We ran r²SCAN on ZrNbW (Imma) and found that its mean interband ε2 from 800 to 2500 nm is 46.

When Au4Pd4Mn (I4/mmm) is calculated with r²SCAN, the mean interband ε2 from 800 to 2500 nm is 21.

When Al2Ru2LaB (P4/mmm) is calculated with r²SCAN, the mean interband ε2 from 800 to 2500 nm is 28.

We ran r²SCAN on IrV11 (Immm) and found that its mean interband ε2 from 800 to 2500 nm is 31.

When ZnCa2Sb (Amm2) is calculated with r²SCAN+rVV10, the mean interband ε2 from 800 to 2500 nm is 4.3.

We ran r²SCAN on Pt2RhFe (P4/mmm) and found that its mean interband ε2 from 800 to 2500 nm is 47.

When Al4PdSr2Si3 (P-4m2) is calculated with r²SCAN, the mean interband ε2 from 800 to 2500 nm is 33.

When GaIr2 (C2/m) is calculated with r²SCAN, the mean interband ε2 from 800 to 2500 nm is 41.

We ran r²SCAN+rVV10 on AuIn2Te4 (P3m1) and found that its mean interband ε2 from 800 to 2500 nm is 11.

We ran r²SCAN on Au5Sb3 (P4/mmm) and found that its mean interband ε2 from 800 to 2500 nm is 74.

When ZnNi3Y2Si4 (P-4m2) is calculated with r²SCAN, the mean interband ε2 from 800 to 2500 nm is 25.

When BaIn2Ge2 (P-3m1) is calculated with r²SCAN, the mean interband ε2 from 800 to 2500 nm is 10.

We ran r²SCAN on Mg5Ca2P3N2 (I4/mmm) and found that its mean interband ε2 from 800 to 2500 nm is 6.9.

We ran r²SCAN on Nb2MoRh9 (P4/mmm) and found that its mean interband ε2 from 800 to 2500 nm is 49.

When Pt2PdLa2 (Immm) is calculated with r²SCAN, the mean interband ε2 from 800 to 2500 nm is 23.

When PdCaN (P4_2/mmc) is calculated with r²SCAN, the mean interband ε2 from 800 to 2500 nm is 7.0.

We ran r²SCAN on β-Ta2H (C222) and found that its mean interband ε2 from 800 to 2500 nm is 19.

When Zn3AgPt4La2 (P-4m2) is calculated with r²SCAN, the mean interband ε2 from 800 to 2500 nm is 41.

When Au2Nb2Ta (I4/mmm) is calculated with r²SCAN, the mean interband ε2 from 800 to 2500 nm is 35.

When GaTiZr (P6_3/mmc) is calculated with r²SCAN, the mean interband ε2 from 800 to 2500 nm is 26.

We ran r²SCAN on Ru2YCaSi4 (Pm) and found that its mean interband ε2 from 800 to 2500 nm is 22.

We ran r²SCAN on Ga5AuSc6 (Cmmm) and found that its mean interband ε2 from 800 to 2500 nm is 30.

When Ga2ZnAuRh4 (P4/mmm) is calculated with r²SCAN, the mean interband ε2 from 800 to 2500 nm is 28.

When CuYCaSi3 (Fmmm) is calculated with r²SCAN, the mean interband ε2 from 800 to 2500 nm is 15.